Ti2CuPd5 (I4/mmm) by WC (remark: doubtful: it includes the strain energy of another functional's geometry) -> mixing enthalpy with respect to Pm-3m TiPd3 and Pm-3m TiCu3 4.285 meV/atom